Simulation summary

ZnSr2PAs (space group P2_1/m) was studied in DFT-HSE06, where its V/N equals 28.1 A^3/atom.
the (110) InCaClBr2 surface (space group Cmcm) (slab thickness = 12.2 Å) was studied in DFT-r2SCAN, where its VBM depth below vacuum equals 6.03 eV.
Within DFT-r2SCAN, the (0001) Mo5Ti2 surface (space group R-3m) (slab thickness = 12.7 Å) is found to have an E_vac − EF of 3.94 eV.
Within r2SCAN+D3(BJ), ordered Pd5SnTe1.5Se0.5 (space group Amm2) is found to have a V/N of 19.3 A^3/atom.
Within DFT-r2SCAN, a (100) slab of Al2Zn2Sr (thickness ≈ 8 Å, indices referred to the ordered cell, Si substituted for the outermost Al) is found to have a calculated VBM–CBM gap of 0.00 eV.
ordered In0.7Ga0.1Al0.2P0.8Sb0.2 (space group Pm) was studied in DFT-r2SCAN, where its mixing energy relative to In4AlP4Sb and Ga4AlP4Sb in the R3m structure equals 9.984 meV atom⁻¹.
ordered TlBr0.8I0.2 (space group C2/m) was studied in DFT-HSE06, where its ΔEf equals -0.94 eV/atom.
Within DFT-HSE06, Ag substituting for Pb in beta-LiPb (space group Pm-3m) (1 in 16) is found to have a DOS near EF (about ±0.4 eV) of 0.306 states/eV per atom.
The point defect Sn_Ga (site 1 of 2) in Ga2In5As7 (space group Cm) (substitution level 1/6) was studied in r2SCAN+D3(BJ)-ATM (remark: doubtful: it includes the strain energy of another functional's geometry), where its energy of substitution equals 0.78 eV.
Within rev-vdW-DF2, MoCr15Ta8 (space group R-3m) is found to have a DOS near EF (about ±0.4 eV) of 1.079 states/eV per atom.
the (110) Zn5NbZr4 surface (space group P4/mmm) (slab thickness = 7.1 Å) was studied in optB88-vdW (remark: doubtful: it includes the strain energy of another functional's geometry), where its specific surface energy equals 1.74 J/m^2.
Within DFT-r2SCAN, the point defect Vac_O⁰ (site 1 of 4) in Mn3TeO8 (space group P2) (supercell size: 24 atoms) is found to have a DOS near EF (about ±0.4 eV) of 0.181 states/eV per atom, a degree of spin polarisation around EF of 99.40 %, a total spin moment per cell of 24 Bohr magnetons and a largest local magnetic moment (spin contribution) of 3.867 Bohr magnetons.
Within DFT-r2SCAN, Zr substituting for Nb in HfNbMn2 (space group P4/mmm) (1 in 8) is found to have a DOS near EF (about ±0.4 eV) of 0.785 states/eV per atom, a degree of spin polarisation around EF of -55.71 % and a largest local magnetic moment (spin contribution) of 0.716 Bohr magnetons.
The point defect Ag_Bi in BiZnTi6 (space group P-6m2) (substitution level 1/6) was studied in DFT-HSE06, where its DOS near EF (about ±0.4 eV) equals 0.614 states/eV per atom.
Within PET-OMAD-S (machine-learned potential), the point defect Ga_Si in Ag3SiTe4 (space group I-42m) (substitution level 1/5) is found to have an energy of substitution of -0.28 eV.
Within DFT (LDA), Cu2Pt2Co (space group R-3m) (remark: doubtful: it includes the strain energy of another functional's geometry) is found to have a ΔEf of -0.02 eV/atom.